Computed values

Q: What does hybrid DFT (HSE06) give for ZnLi4As2 in R-3m, No. 166?
A: The computed band gap is 1.4 eV.

Task: estimate the LMBJ result for BaMg2Sb2 in I4/mmm.
Answer: computed band gap 0.9 eV